Crystal, Theory, Remark, Result
reaction of YCl3 with SiH2Cl2 to form Y(SiHCl2)Cl2 and HCl in the gas phase, ωB97M-V//ωB97X-D3(BJ), not checked against measurements; a species has a lower isomer; an atom bridges the metal and another atom in the product, heat of reaction ΔH at 298 K 155.3 kJ mol⁻¹; ΔG_r at 1 bar and 100 °C 157.2 kJ mol⁻¹; ΔG_r at 1 bar and 200 °C 158.2 kJ mol⁻¹; ΔG_r at 1 bar and 300 °C 159.0 kJ mol⁻¹; ΔG_r at 1 bar and 400 °C 159.9 kJ mol⁻¹
gas-phase reaction Si(CH3)3(N(CH3)2) + CH3SH → Si(CH3)3(SCH3) + HN(CH3)2, PW6B95-D3(BJ)//ωB97X-D3(BJ), -, heat of reaction ΔH at 298 K -9.3 kJ mol⁻¹